Computed values

amorphous In-Ga-Zn-O (In:Ga:Zn = 3:2:1), O atom (neighbours In at 2.04 Å (which has 6 O), In at 2.07 Å (5 O), In at 2.12 Å (6 O); 2.58 Å from the defect) at an O vacancy (charge 0; the missing O was bonded to 3 In and 1 Ga; nearest metals Ga at 1.6 Å, In at 2.0 Å, In at 2.6 Å, In at 2.6 Å and In at 3.6 Å); r²SCAN with a full core hole (remark: such values missed their lab check; a learned potential made the glass); shift of the onset of the O K-edge absorption (relative to the same atom without the defect): -0.19 eV; shift of the centroid of the O K-edge absorption (relative to the same atom without the defect): -0.11 eV
amorphous oxide of In and Ga in the atomic ratio 1:5, hydroxyl's O at interstitial H (charge +1); r²SCAN with a full core hole (remark: such values missed their lab check; a learned potential made the glass; some sites include a lasting rearrangement of the glass); shift of the onset of the O K-edge absorption (relative to the same atom without the defect, highest of 32 sites): 2.74 eV; scatter (1σ) of the shift of the onset of the O K-edge absorption (over 32 sites): 0.48 eV; shift of the onset of the O K-edge absorption (relative to the same atom without the defect, mean over the 14 sites where it's bonded to 2 Ga): 1.80 eV; shift of the onset of the O K-edge absorption (relative to the same atom without the defect, mean over the 5 sites where it's bonded to 2 In and 1 Ga): 2.02 eV; shift of the onset of the O K-edge absorption (relative to the same atom without the defect, mean over the 9 sites where it's bonded to 1 In and 1 Ga): 1.40 eV; shift of the onset of the O K-edge absorption (relative to the same atom without the defect, mean over the 4 sites where it's bonded to 1 In and 2 Ga): 1.78 eV
amorphous oxide of In and Ga in the atomic ratio 3:1, O atom (of a hydroxyl; neighbours Ga at 1.97 Å (which has 5 O), In at 2.13 Å (4 O), In at 2.60 Å (6 O); H at 0.988 Å; 0.99 Å from the defect) at interstitial H (charge +1; as a hydroxyl; nearest metals Ga at 2.5 Å, In at 2.6 Å, In at 2.9 Å, In at 3.0 Å and In at 3.1 Å); r²SCAN with a full core hole (remark: such values missed their lab check; a learned potential made the glass); shift of the onset of the O K-edge absorption (relative to the same atom without the defect): 2.22 eV; shift of the centroid of the O K-edge absorption (relative to the same atom without the defect): 0.95 eV
amorphous oxide of Ga and Zn in the atomic ratio 5:1, O atom (of a hydroxyl; neighbours Ga at 1.82 Å (which has 4 O), Ga at 1.97 Å (6 O); H at 0.979 Å; 0.98 Å from the defect) at interstitial H (charge +1; as a hydroxyl; nearest metals Ga at 2.3 Å, Ga at 2.4 Å, Ga at 2.5 Å, Ga at 2.5 Å and Ga at 3.1 Å); LAK with a full core hole on r²SCAN geometries (remark: such values missed their lab check; a learned potential made the glass); shift of the onset of the O K-edge absorption (relative to the same atom without the defect): 1.98 eV; shift of the centroid of the O K-edge absorption (relative to the same atom without the defect): 0.88 eV
amorphous In2O3, O atom (neighbours In at 2.15 Å (which has 5 O), In at 2.16 Å (5 O), In at 2.27 Å (4 O), In at 2.33 Å (6 O); 2.94 Å from the defect) at an O vacancy (charge 0; the missing O was bonded to 3 In; nearest metals In at 1.9 Å, In at 2.0 Å, In at 2.3 Å, In at 2.5 Å and In at 3.4 Å); r²SCAN with half a core hole (remark: such values missed their lab check; a learned potential made the glass; it may ionize in a larger cell; includes a lasting rearrangement of the glass); shift of the onset of the O K-edge absorption (relative to the same atom without the defect): 0.15 eV; shift of the centroid of the O K-edge absorption (relative to the same atom without the defect): -0.15 eV
amorphous oxide of In and Zn in the atomic ratio 2:1, O atom (of a hydroxyl; neighbours Zn at 2.06 Å (which has 4 O), In at 2.23 Å (6 O), In at 2.31 Å (6 O); H at 0.980 Å; 0.98 Å from the defect) at interstitial H (charge +1; as a hydroxyl; nearest metals In at 2.6 Å, Zn at 2.6 Å, In at 2.7 Å, In at 3.1 Å and In at 3.2 Å); r²SCAN with a full core hole (remark: such values missed their lab check; a learned potential made the glass; includes a lasting rearrangement of the glass); shift of the onset of the O K-edge absorption (relative to the same atom without the defect): 1.74 eV; shift of the centroid of the O K-edge absorption (relative to the same atom without the defect): 1.17 eV
InGaZnO4 quenched into the amorphous state at 3 K ps⁻¹, O atom (neighbours Ga at 1.93 Å (which has 5 O), Ga at 1.99 Å (5 O), In at 2.26 Å (6 O), In at 2.27 Å (6 O); 1.67 Å from the defect) at an O vacancy (charge +2; the missing O was bonded to 3 Ga; nearest metals Ga at 1.6 Å, Ga at 2.1 Å, Ga at 2.7 Å, Ga at 2.7 Å and In at 3.2 Å); LAK with a full core hole on r²SCAN geometries (remark: such values missed their lab check; a learned potential made the glass; includes a lasting rearrangement of the glass); shift of the onset of the O K-edge absorption (relative to the same atom without the defect): 0.19 eV; shift of the centroid of the O K-edge absorption (relative to the same atom without the defect): 0.17 eV
amorphous In-Ga-Zn-O (In:Ga:Zn = 2:3:1), O atom (neighbours Ga at 1.88 Å (which has 4 O), In at 2.05 Å (5 O), In at 2.36 Å (7 O), In at 2.44 Å (6 O); 2.31 Å from the defect) at an O vacancy (charge +2; the missing O was bonded to 3 In and 1 Ga; nearest metals In at 2.4 Å, In at 2.4 Å, In at 2.5 Å, Ga at 2.6 Å and Ga at 2.6 Å); LAK with a full core hole on r²SCAN geometries (remark: such values missed their lab check; a learned potential made the glass; includes a lasting rearrangement of the glass); shift of the onset of the O K-edge absorption (relative to the same atom without the defect): -0.18 eV; shift of the centroid of the O K-edge absorption (relative to the same atom without the defect): 0.07 eV
amorphous In-Zn oxide (In:Zn = 1:2), O atom (neighbours Zn at 1.92 Å (which has 3 O), Zn at 1.96 Å (4 O), Zn at 2.03 Å (4 O), Zn at 2.06 Å (5 O); 2.75 Å from the defect) at an O vacancy (charge +2; the missing O was bonded to 1 In and 3 Zn; nearest metals In at 2.3 Å, Zn at 2.4 Å, Zn at 2.5 Å, Zn at 2.7 Å and Zn at 3.3 Å); r²SCAN with half a core hole (remark: such values missed their lab check; a learned potential made the glass); shift of the onset of the O K-edge absorption (relative to the same atom without the defect): -0.16 eV; shift of the centroid of the O K-edge absorption (relative to the same atom without the defect): -0.13 eV
amorphous oxide of Ga and Zn in the atomic ratio 1:5, O atom (of a hydroxyl; neighbours Zn at 2.06 Å (which has 4 O), Zn at 2.14 Å (5 O), Ga at 2.15 Å (5 O); H at 0.970 Å; 0.97 Å from the defect) at interstitial H (charge +1; as a hydroxyl; nearest metals Zn at 2.5 Å, Zn at 2.5 Å, Ga at 2.7 Å, Zn at 2.9 Å and Zn at 3.3 Å); r²SCAN with half a core hole (remark: such values missed their lab check; a learned potential made the glass); shift of the onset of the O K-edge absorption (relative to the same atom without the defect): 1.79 eV; shift of the centroid of the O K-edge absorption (relative to the same atom without the defect): 0.99 eV